{"compound": "langasite-type BTGS", "method": "r2SCAN", "isochoric specific heat at 298 K [J/(g K)]": 0.390}
{"compound": "AgHg2BS4", "space_group": "No. 31", "method": "HSE06 + SOC", "undoped Seebeck coefficient with scattering by density of states (900 K) [μV/K]": -889}
{"compound": "BaV2O6 (barium metavanadate)", "space_group": "No. 14", "method": "r2SCAN", "hole Frohlich coupling": 4.74, "hole polaron binding [meV]": 244, "mean longitudinal polar phonon [meV]": 51}
{"compound": "HgBeTe2", "space_group": "No. 8", "system": "at 300 kelvin", "method": "r2SCAN+rVV10", "cubic forces at classical thermal displacements percent of harmonic": 22, "four phonon percent of heat carrying phonons scattering": 22, "tunnelling percent of conductivity": 5}
{"compound": "Bi2P4O13", "space_group": "No. 15", "method": "r2SCAN", "highest mode slope [cm-1/GPa]": 7.0, "highest mode Gruneisen parameter": 0.27, "least Gruneisen parameter of modes from 50 cm-1": -0.3, "bulk modulus [GPa]": 50}
{"compound": "ScAl2CON", "space_group": "No. 166", "system": "valence-band holes", "method": "r2SCAN + SOC", "remark": "The undoped crystal's own electrons and holes change the coefficient by 10 μV/K or more up to 10¹⁹ per cm³ at 600 K and up to 10²⁰ at 900 K, and the second set's often at heavier doping and lower temperature too. Those values hang on the gap, and on giving electrons and holes the same relaxation time. r2SCAN usually makes a gap too narrow. HSE06 gives these bands a gap of 1.08 eV", "Seebeck coefficient at 600 K (doping 1e+18 per cm³) [μV/K]": 260, "Seebeck coefficient at 600 K (doping 1e+19 per cm³) [μV/K]": 343, "Seebeck coefficient at 600 K (doping 1e+20 per cm³) [μV/K]": 183, "Seebeck coefficient at 600 K (doping 1e+21 per cm³) [μV/K]": 30}
{"compound": "Ba3ZnTa2O9", "space_group": "P-3m1", "method": "r2SCAN", "rms displacement at 298 K (Ba, c) [Å]": 0.077, "rms displacement at 298 K (Ba, perpendicular to c) [Å]": 0.077, "rms displacement at 298 K (Zn, c) [Å]": 0.080, "rms displacement at 298 K (Zn, perpendicular to c) [Å]": 0.079, "rms displacement at 298 K (Ta, c) [Å]": 0.053, "rms displacement at 298 K (Ta, perpendicular to c) [Å]": 0.056}
{"compound": "SrCuSbTe3", "space_group": "No. 11", "method": "HSE06 + SOC", "undoped Seebeck coefficient (best conducting, 600 K) [μV/K]": -298, "undoped Seebeck coefficient (best conducting, 900 K) [μV/K]": -177, "undoped Seebeck coefficient (second, 600 K) [μV/K]": -794, "undoped Seebeck coefficient (second, 900 K) [μV/K]": -553, "undoped Seebeck coefficient (third, 600 K) [μV/K]": -323, "undoped Seebeck coefficient (third, 900 K) [μV/K]": -48}
{"compound": "PdGaTeO6", "space_group": "No. 15", "system": "at 300 kelvin", "method": "r2SCAN", "lattice thermal conductivity within one 100 nm grain (a) [W/(m K)]": 8.4, "lattice thermal conductivity within one 100 nm grain (b) [W/(m K)]": 8.0, "lattice thermal conductivity within one 100 nm grain (c) [W/(m K)]": 6.3}
{"compound": "PbO (lead(II) oxide)", "space_group": "No. 62", "method": "r2SCAN and r2SCAN+rVV10", "static dielectric constant": 35, "expt.": "PbO (tetragonal, P4/nmm): static permittivity = 25.9"}
{"compound": "Cu2AlBS4", "space_group": "I-4", "method": "r2SCAN", "rms displacement along one axis at 298 K (Cu) [Å]": 0.107, "rms displacement along one axis at 298 K (Al) [Å]": 0.081, "rms displacement along one axis at 298 K (B) [Å]": 0.080, "rms displacement along one axis at 298 K (S) [Å]": 0.077}
{"compound": "ZrTi2O6", "space_group": "Cm", "method": "r2SCAN", "elastic constant (C44) [GPa]": 53.9, "elastic constant (C55) [GPa]": 94.2, "elastic constant (C66) [GPa]": 41.3, "elastic constant (C15) [GPa]": 13.5, "elastic constant (C25) [GPa]": -16.3, "elastic constant (C35) [GPa]": -33.9}